formula & symmetry & functional & volume per atom [Å3/atom] \\
\hline
tetragonal YNiGa5 & P4/mmm, no. 123 & r2SCAN meta-GGA & 17.2 \\